Computed values

Within evGW0@r²SCAN, rhombohedral ordered Sn0.5Ge0.25Si0.25 (R3m, no. 160) (-3% biaxial strain parallel to (0001)) is found to have a computed min. direct gap of 0.826 eV.
Within PBEsol, GaAlAsSb (P3m1) (at 8 GPa) is found to have a computed min. direct gap of 0.511 eV.